Calculated properties

compound, functional, remark, result
the reaction RuH(PF3)4* → Ru(PF3)4* + H* on Ru(0001), harmonic transition-state theory on r²SCAN+rVV10//rev-vdW-DF2, "the same calculation in rev-vdW-DF2 missed its lab check on barriers; a bond is so stretched that an adsorbate may be little more than its pieces; the barrier may be too low, as DFT didn't follow the whole path", log10(kf/s⁻¹) at 200 °C 8.1; log10(kf/s⁻¹) at 300 °C 8.9; log10(kf/s⁻¹) at 400 °C 9.5
the reaction CH2C(O)CHCHCH* + O* → CH2C(O)CHCCH* + OH* on Mo(110), harmonic transition-state theory on rev-vdW-DF2, this method missed its lab check on barriers, "log10 of the forward rate coefficient in s⁻¹ per surface site at 200 °C, for unit coverages of the reactants -2.4; log10 of the forward rate coefficient in s⁻¹ per surface site at 300 °C, for unit coverages of the reactants 0.3; log10 of the forward rate coefficient in s⁻¹ per surface site at 400 °C, for unit coverages of the reactants 2.3; log10 of the reverse rate coefficient in s⁻¹ per surface site at 300 °C, for unit coverages of the reacting species 5.9"